Simulation summary

Calculations on the sublimation Ga2(C6H14NO)2(Me)4(s) → Ga2(C6H14NO)2(Me)4(g) (C6H14NO has SMILES CC(C)N([O-])C(C)C) (molecular lattice, sp. gr. P-1, primitive-cell Z = 1, hypothetical packing borrowed from the Al congener) with rev-vdW-DF2 (remark: this method missed its lab check on differences between like compounds; this functional's sublimation energies depend on the pseudopotentials) yield a static sublimation energy (no vibrations) of 129.5 kJ/mol, a sublimation enthalpy at 298 K of 126.5 kJ/mol, an energy to separate the crystal into unrelaxed molecules of 132.4 kJ/mol and an energy change of a free molecule on relaxing from its shape in the crystal of -2.8 kJ/mol.
With rev-vdW-DF2, we obtain for solid Ce2(dme)3(hfac)6 (molecular crystal in P21/c with Z = 2 in the primitive cell, ordered approximant of a disordered structure) (remark: this method missed its lab check on differences between like compounds; this functional's sublimation energies depend on the pseudopotentials) a static sublimation energy (no vibrations) of 241.8 kJ/mol, a sublimation enthalpy at 298 K (estimated as the static energy minus 2RT) of 236.8 kJ/mol, an energy to separate the crystal into unrelaxed molecules of 266.5 kJ/mol and an energy change of a free molecule on relaxing from its shape in the crystal of -24.8 kJ/mol.
Calculations on solid Hf(C7H13N2)2(NEt2)2 (C7H13N2 has SMILES CN=C(C)C=C(C)[N-]C) (hypothetical molecular crystal built by substitution into the Zr analogue's structure, P21/c, 4 f.u. per primitive cell) with r2SCAN+rVV10//rev-vdW-DF2 (remark: the same calculation in rev-vdW-DF2 missed its lab check on differences between like compounds) yield a static sublimation energy (no vibrations) of 154.5 kJ/mol and a sublimation enthalpy at 298 K (estimated as the static energy minus 2RT) of 149.5 kJ/mol.
Calculations on the sublimation Ag3(C5ClF6N2)3(s) → Ag3(C5ClF6N2)3(g) (C5ClF6N2 has SMILES FC(F)(F)c1n[n-]c(C(F)(F)F)c1Cl) (molecular crystal, space group Pbca, 8 formula units per primitive cell, an ordered model of a disordered crystal) with rev-vdW-DF2 (remark: this method missed its lab check on differences between like compounds; this functional's sublimation energies depend on the pseudopotentials) yield a static sublimation energy (no vibrations) of 186.9 kJ/mol, a sublimation enthalpy at 298 K (estimated as the static energy minus 2RT) of 182.0 kJ/mol, an energy to separate the crystal into unrelaxed molecules of 195.5 kJ/mol and an energy change of a free molecule on relaxing from its shape in the crystal of -8.6 kJ/mol.
With r2SCAN+rVV10//rev-vdW-DF2, we obtain for solid Fe(C6H8P)(C5H5) (C6H8P has SMILES PCc1cc[cH-]c1) (molecular crystal, space group P21/c, 4 formula units per primitive cell) (remark: the same calculation in rev-vdW-DF2 missed its lab check on differences between like compounds) a static sublimation energy (no vibrations) of 98.4 kJ/mol and a sublimation enthalpy at 298 K of 93.6 kJ/mol.
With rev-vdW-DF2, we obtain for solid C20H44Cl2N4Si2 (SMILES CC(C)(C)N1CCN(C(C)(C)C)[Si]1(Cl)[Si]1(Cl)N(C(C)(C)C)CCN1C(C)(C)C) (molecular crystal, space group P21/c, Z = 4 in the primitive cell) (remark: this method missed its lab check on differences between like compounds; this functional's sublimation energies depend on the pseudopotentials) a static sublimation energy (no vibrations) of 145.0 kJ/mol, a sublimation enthalpy at 298 K (estimated as the static energy minus 2RT) of 140.0 kJ/mol, an energy to separate the crystal into unrelaxed molecules of 148.6 kJ/mol and an energy change of a free molecule on relaxing from its shape in the crystal of -3.6 kJ/mol.
With r2SCAN+rVV10//rev-vdW-DF2, we obtain for solid Sr(C13H25N2)2 (C13H25N2 has SMILES CC(=CC(C)=NC(C)(C)C)[N-]C(C)(C)C) (molecular crystal, space group P21/c, Z = 4 in the primitive cell) (remark: the same calculation in rev-vdW-DF2 missed its lab check on differences between like compounds) a static sublimation energy (no vibrations) of 154.1 kJ/mol and a sublimation enthalpy at 298 K (estimated as the static energy minus 2RT) of 149.2 kJ/mol.
Calculations on the sublimation 1/2 Ti2(C5Me5)2F6(s) → TiC10F3H15(g) (molecular crystal, space group P21/c, Z = 6 in the primitive cell) with r2SCAN+rVV10//rev-vdW-DF2 (remark: the same calculation in rev-vdW-DF2 missed its lab check on differences between like compounds) yield a static sublimation energy (no vibrations) of 118.4 kJ/mol and a sublimation enthalpy at 298 K (estimated as the static energy minus 2RT) of 113.5 kJ/mol.
With rev-vdW-DF2, we obtain for solid Ti(C6H6NO)2(OiPr)2 (C6H6NO has SMILES Cc1cccc([O-])n1) (molecular crystal, space group P21/c, Z = 8 in the primitive cell) (remark: this method missed its lab check on differences between like compounds; this functional's sublimation energies depend on the pseudopotentials) a static sublimation energy (no vibrations) of 135.6 kJ/mol, a sublimation enthalpy at 298 K (estimated as the static energy minus 2RT) of 130.6 kJ/mol, an energy to separate the crystal into unrelaxed molecules of 144.7 kJ/mol and an energy change of a free molecule on relaxing from its shape in the crystal of -9.2 kJ/mol.
With PBE0-D4//rev-vdW-DF2, we obtain for the sublimation 1/4 Na4(C8H6F6NO)4(s) → NaC8F6H6NO(g) (C8H6F6NO has SMILES C=CCN=C(C=C([O-])C(F)(F)F)C(F)(F)F) (molecular crystal, space group P21/c, 4 formula units per primitive cell, an ordered model of a disordered crystal) (remark: the same calculation in rev-vdW-DF2 missed its lab check on differences between like compounds) a static sublimation energy (no vibrations) of 148.6 kJ/mol and a sublimation enthalpy at 298 K (estimated as the static energy minus 2RT) of 143.6 kJ/mol.
With rev-vdW-DF2, we obtain for solid Pd(C11H11N2)(hfac) (C11H11N2 has SMILES Cc1cc(C)c(-c2ccccn2)[n-]1) (molecular crystal in P21/c with Z = 4 in the primitive cell, ordered approximant of a disordered structure) (remark: this method missed its lab check on differences between like compounds; this functional's sublimation energies depend on the pseudopotentials) a static sublimation energy (no vibrations) of 143.6 kJ/mol, a sublimation enthalpy at 298 K (estimated as the static energy minus 2RT) of 138.7 kJ/mol, an energy to separate the crystal into unrelaxed molecules of 147.1 kJ/mol and an energy change of a free molecule on relaxing from its shape in the crystal of -3.5 kJ/mol.
With rev-vdW-DF2, we obtain for the sublimation 1/2 Mn2(C7H12N3)2(C5H5)2(s) → MnC12H17N3(g) (C7H12N3 has SMILES C1CN=C2[N-]CCCN2C1) (molecular crystal in the P-1 structure, primitive cell of 1 formula unit) (remark: this method missed its lab check on differences between like compounds; the crystal's bond lengths may be wrong, to judge by measurements; this functional's sublimation energies depend on the pseudopotentials) a static sublimation energy (no vibrations) of 161.8 kJ/mol and a sublimation enthalpy at 298 K of 156.3 kJ/mol.